Simulation summary

| compound | symmetry | case | theory | remark | result |
|---|---|---|---|---|---|
| tetragonal Mg$_4$NbPd$_5$ (1 0 1) surface | P4/mmm | film thickness 8.7 Å | hybrid DFT (HSE06) | doubtful: it includes the strain energy of another functional's geometry | surface energy γ 1.54 J/m2 |
| Cs2NbSeCl5 | I4mm | - | GAM | - | bulk modulus B 12 GPa |
| RuPt3 | P4/mmm | (110) surface, 7.7 Å film | hybrid DFT (HSE06) | - | calculated bandgap energy 0.00 eV |
| monoclinic La$_2$Zn$_4$Ge$_2$CN | C2/m | - | DFT (r2SCAN) | - | enthalpy of formation -0.43 eV per atom |
| monoclinic LiPoO$_2$Br (0 0 1) surface | P2$_1$/m | film thickness 7.2 Å | hybrid DFT (HSE06) | - | surface energy γ 0.76 J/m2 |
| tetragonal ordered Zr$_{0.5}$Ti$_{0.5}$PtPd$_2$ | P4/mmm | - | DFT (PBEsol) | - | mixing enthalpy with respect to P4/mmm ZrPtPd$_2$ and P4/mmm TiPtPd$_2$ 5.482 meV atom⁻¹ |
| SrCu2O2 | I41/amd | Ag substituting for Cu, 1 in 12 | hybrid DFT (HSE06) | - | substitutional energy 0.80 eV |
| orthorhombic Ca$_6$Pt$_5$Au | Immm | - | MACE-MPA-0 (machine-learned potential) | - | G$_H$ 25.87 GPa; Hill-averaged Young's modulus 69.19 GPa; Poisson's ratio ν$_H$ in the Hill approximation 0.337; polycrystalline longitudinal elastic wave velocity v$_l$ 3.409 km s⁻¹; polycrystalline transverse sound velocity 1.689 km s⁻¹; Debye temperature Θ$_D$ from the average sound velocity 202.8 K |